With DFT-PBEsol, we obtain for Ba$_4$SbI$_5$ (C2/m, no. 12) a m$_e$* of 0.45 m_0.

Calculations on Sn$_2$NaKCl$_6$ (R3, no. 146) with SG4 yield a m$_e$* of 0.96 m_0.

With rVV10, we obtain for BiSb$_3$S$_4$Te$_2$ (Pm, no. 6) a m$_e$* of 0.17 m_0.

Calculations on Al$_7$As$_2$Sb$_5$ (R3m, no. 160) with BEEF-vdW yield a m$_e$* of 0.12 m_0.

Calculations on GeSSe (P-3m1, no. 164) with SCAN (remark: doubtful: the gap is so narrow that the bands may be inverted) yield a m$_e$* of 0.31 m_0.

With DFT (r2SCAN), we obtain for AlAgSTe (I2$_1$2$_1$2$_1$, no. 24) a m$_e$* of 0.22 m_0.

Calculations on Po$_3$Se$_4$S$_2$ (P1, no. 1) with HSE06+D3(BJ) (remark: doubtful) yield a m$_e$* of 0.19 m_0.

Calculations on Zn$_3$Be$_2$S$_4$Se (I-4m2, no. 119) with DFT (r2SCAN) yield a m$_e$* of 0.47 m_0.